Simulation summary

| Compound | Symmetry | System | Method | Remark | Minimum Cl–La interatomic distance in charge state +1 [Å] | Displacement of Cl from the lattice site in charge state +1 [Å] | Minimum Cl–La interatomic distance in charge state 0 [Å] | Displacement of Cl from the lattice site in charge state 0 [Å] |
|---|---|---|---|---|---|---|---|---|
| cubic La2O3 | Ia-3 | Cl on O's site | HSE06 | this charge state isn't settled | 2.70 | 0.43 | 2.70 | 0.45 |